Calculated properties

low-density amorphous InGaZnO4 (5.53 g/cm³), Zn atom (bonded to 4 O at 1.92 to 2.09 Å), defect-free, quenched sample 3 | LAK on r2SCAN geometries (remark: such values missed their lab check; a learned potential made the glass) | ⁶⁷Zn NMR quadrupolar coupling parameter C_Q: 23.1 MHz
solid Hf(C7H15N2O)4 (C7H15N2O has SMILES CCN(C)C([O-])=NC(C)C), molecular crystal, space group P21/c, 4 formula units per primitive cell | rev-vdW-DF2 | mean distance between bonded hafnium and oxygen atoms: 2.198 angstrom | mean distance between bonded hafnium and nitrogen atoms: 2.277 angstrom | nearest N–H distance between neighboring molecules: 2.51 angstrom | intermolecular d_min(H···H): 2.11 angstrom | nearest C–H distance between neighboring molecules: 2.74 angstrom